First-principles data

Cu2ZnSnO4 (P-1), P-1 order
functional: DFT-HSE06
relative energy E_rel (reference: C2/m ordering): -1.955 meV atom⁻¹

ZrICl (No. 1), Cm ordering
functional: PET-MAD-S 1.6+D3(BJ) (machine-learned potential)
relative energy E_rel (reference: C2/m ordering): 34.46 meV atom⁻¹